First-principles data

Within r2SCAN, Li$_4$BeAs$_2$ (R3m) is found to have a volume of 14.4 Å3/atom.